First-principles data

Calculations on crystalline Si3Ge (P-4m2) with 2.5×10²⁰ cm⁻³ of Ga impurities at 0.694% Si-site occupancy (ordered alloy, neutral dopant supercell, mm2 site bonded to 2 Si and 2 Ge, cell not relaxed after doping (undoped r2SCAN lattice), no spin-orbit) with DFT (r2SCAN) (remark: not checked against measurements; another form is close in energy, and other methods may prefer it) yield an rms hole–defect scattering matrix element of the dopant multiplied by supercell volume Ω, for q = 0.40 Å⁻¹ at 0.08 eV from the valence band maximum of 200 eV Å³.
Calculations on Cd-doped AlP (F-43m, 7.6×10²⁰ cm⁻³, 3.12% of Al sites substituted) (periodic neutral impurities, r2SCAN lattice of the undoped host, spin-orbit coupling neglected) with DFT (r2SCAN) (remark: not checked against measurements) yield an rms hole–defect scattering matrix element of the dopant multiplied by supercell volume Ω, for q = 0.57 Å⁻¹ at 0.15 eV from the valence band maximum of 97 eV Å³.
Calculations on crystalline InAlP2 (P-4m2) with 3.4×10²⁰ cm⁻³ of Cd impurities at 3.12% Al-site occupancy (non-SOC calculation, ordered alloy host at its undoped r2SCAN lattice constants, periodic neutral impurity array) with LAK on r²SCAN geometries (remark: not checked against measurements) yield an rms hole–defect scattering matrix element of the dopant multiplied by supercell volume Ω, for q = 0.48 Å⁻¹ at 0.17 eV from the valence band maximum of 170 eV Å³.
With TASK on r²SCAN+rVV10 geometries, we obtain for Sb-substituted 2H-MoS2 (P63/mmc, 1% of S replaced, N_Sb = 3.7×10²⁰ cm⁻³) (periodically doped bulk layered solid, neutral dopants, cell held at the pristine r2SCAN+rVV10 size and shape, no spin-orbit interaction) (remark: not checked against measurements) an rms hole–defect scattering matrix element of the dopant multiplied by supercell volume Ω, for q = 0.46 Å⁻¹ at 0.31 eV from the valence band maximum of 62 eV Å³.